{"formula": "CsBa2Cr2F11", "sg": "I4/mmm, tetragonal", "xc": "r2SCAN+U", "percent change in lattice parameter a per 1% change in volume": 0.49, "percent c-axis strain at 1% volumetric strain": 0.02}
{"formula": "MnO(SeO4)", "sg": "C2/c, monoclinic", "case": "at 600 K", "xc": "r2SCAN+U", "cubic anharmonicity of the forces at classical thermal amplitudes as a percentage of the harmonic term": 22, "four-phonon share of heat-carrying phonon scattering in per cent": 17, "percentage of lattice thermal conductivity from wave-like tunnelling": 13}
{"formula": "YAgP2S6", "sg": "P-31c", "xc": "r2SCAN+rVV10", "298 K rms displacement ⟨u_c²⟩^(1/2) of silver atoms [Å]": 0.411, "r.m.s. amplitude of thermal vibration of Ag transverse to the c-axis at T = 298 K [Å]": 0.206, "298 K rms displacement ⟨u_c²⟩^(1/2) of yttrium atoms [Å]": 0.138, "r.m.s. amplitude of thermal vibration of Y transverse to the c-axis at T = 298 K [Å]": 0.104, "298 K rms displacement ⟨u_c²⟩^(1/2) of phosphorus atoms [Å]": 0.119, "r.m.s. amplitude of thermal vibration of P transverse to the c-axis at T = 298 K [Å]": 0.103}
{"formula": "SrMnRhO6", "sg": "P312, trigonal", "case": "at 300 K", "xc": "r2SCAN", "median heat-carrier speed in the least thermally conductive direction [km/s]": 1.9, "median phonon scattering time for heat-carrying modes in the direction of poorest heat conduction [ps]": 9.7}